First-principles data

Compound; Symmetry; System; Theory; Remark; Result
SiH3SiH2SiH2 on I-covered, Si-terminated TiSi2(111) (C54 phase, I coverage 5.9 nm⁻²); -; 1.36 nm² cell; rev-vdW-DF2; "the surface itself rearranges; an adsorbed state may be short-lived; the layer has a lower arrangement that the search missed"; "net Bader charge of the adsorbate -0.39 e; ΔΦ_ads -0.02 eV; largest harmonic frequency of the adsorbed species 2173 cm⁻¹"
tetragonal SrTiO3; I4/mcm; Os on Ti's site, net spin 2 μB at charge 0 and 1 μB at charge -1; HSE06 + one-dimensional multiphonon theory; "the carrier changes its orbital on the way; depends on the cell's size; may include a distortion of the host itself; such values missed their lab check badly, and real capture can be far faster"; "direct multiphonon electron capture cross-section at room temperature, charge state 0 4.8e-15 cm²; direct multiphonon electron capture cross-section at 150 K, charge state 0 7.2e-15 cm²; direct multiphonon electron capture cross-section at 450 K, charge state 0 3.7e-15 cm²; electron capture coefficient Cn at room temperature by direct multiphonon capture, initial charge state 0 5.5e-08 cm³/s; apparent activation energy for thermally activated electron capture, from σn(T) near 300 K, capture at charge 0 -0.02 eV"
a-InZnO (In:Zn = 1:2); -; "O atom (bonded to 4 Zn; 3.90 Å from the defect) at interstitial H (charge -1; as H on metal; nearest metals Zn at 1.7 Å, Zn at 1.7 Å, Zn at 2.6 Å, Zn at 2.7 Å and Zn at 2.9 Å)"; HSE06 on r2SCAN geometries; "such values missed their lab check; a learned potential made the glass; usually not the lowest form at this charge; includes a lasting rearrangement of the glass"; ¹⁷O quadrupolar coupling constant C_Q 1.11 MHz
Si–O bond cleavage in SiF3-OZr(OH)3 (zirconium silicate cluster model) by H3PO4 in aqueous solution; -; 3 further explicit waters, etchant at 1 mol/L, associative path; LC-ωPBE-D3(BJ)/SMD//B3LYP-D4; "this method missed its lab check; no saddle was found, so a constrained structure stands in for it; includes the metal's uptake of water; the metal may hold too few waters; forms with a further bridge, which can be much lower, were left out"; free energy at 25 °C of the third activated complex (cleavage of the Si-O bond) with the separated reactants taken as zero 4.9 kJ/mol